First-principles data

RPBE//rev-vdW-DF2 gives atomic oxygen adsorbed on the Mo(321) surface at a cyclopentadienyl precoverage of 2.4 nm⁻² (supercell area of 1.67 nm²) (remark: the same calculation in rev-vdW-DF2 missed its lab check on clean surfaces; the layer has a lower arrangement that the search missed; the clean surface's cell may differ in width) a ΔE_ads relative to the clean surface (positive = weaker adsorption) of 0.23 eV.

optB88-vdW//rev-vdW-DF2 gives Ru(Me-amd)2(CO)2 adsorbed on Ru(10-15) precovered with 10.6 B per nm² (1.69 nm² cell, Me-amd: N,N'-dimethylacetamidinate) (remark: the same calculation in rev-vdW-DF2 missed its lab check on clean surfaces; the surface itself rearranges; a bond is so stretched that an adsorbate may be little more than its pieces; an adsorbed state may be short-lived; the search may have missed a lower arrangement of the layer; the clean surface was searched harder than the layer; it binds differently on the clean surface) a ΔE_ads relative to the clean surface (positive = weaker adsorption) of 2.21 eV.